{"formula": "H atom in an interstitial position near the boundary between orthorhombic HfO2(100) and amorphous SiO2", "case": "1.5 Å into the amorphous SiO2 from interface 2, bonded to 1 O at charge +1, bonded to 1 Hf + 1 Si at charge -1", "xc": "hybrid DFT (HSE06)", "remark": "one site in one model; a metastable level; the H stays a proton, with its electrons on the stack's own atoms; its depth differs with its charge; this method missed its lab check", "E_t − E_V (0/-1, o-HfO2) [eV]": 2.72, "ε(0/-1) below the CBM of orthorhombic HfO2 [eV]": 3.32, "E(0/-1) − E_V, with E_V of amorphous SiO2 [eV]": 3.16, "depth of the (0/-1) defect level below the conduction band edge of amorphous SiO2 [eV]": 4.31}
{"formula": "O vacancy near the interface of orthorhombic HfO2(100) on amorphous Al2O3", "case": "2.8 Å into the orthorhombic HfO2 from interface 2, at a site bonded to 4 Hf", "xc": "hybrid DFT (HSE06)", "remark": "one site in one model; this method missed its lab check", "E_t − E_V (0/-1, o-HfO2) [eV]": 5.35, "ε(0/-1) below the CBM of orthorhombic HfO2 [eV]": 0.68, "E(0/-1) − E_V, with E_V of amorphous Al2O3 [eV]": 4.82, "depth of the (0/-1) defect level below the conduction band edge of amorphous Al2O3 [eV]": 0.61, "E_t − E_V (-1/-2, o-HfO2) [eV]": 5.59, "ε(-1/-2) below the CBM of orthorhombic HfO2 [eV]": 0.44}